Calculated properties

180° wall between polar domains on the (10-10) plane of wurtzite InN, the zigzag inversion boundary IDB*, at +2% biaxial strain across the polar axis by r²SCAN+rVV10 (remark: one structure has almost no gap) → mean In bond length inside a domain 2.176 angstrom, ⟨d(In)⟩ at the DW 2.175 angstrom, average In bond length at the saddle point of domain-wall motion 2.206 angstrom
(In, Sb) co-doped rutile TiO2 with 4 In and 4 Sb on Ti sites in 8 formula units, lowest arrangement found, stress-free, space group P-421m by r²SCAN+rVV10 (remark: not checked against measurements) → average bond length dav of In 2.143 angstrom, smallest nearest-neighbor distance around In 2.095 angstrom, In-site ECoN 5.9, maximum In displacement from the ideal position 0.02 angstrom, average bond length dav of Sb 1.992 angstrom, smallest nearest-neighbor distance around Sb 1.958 angstrom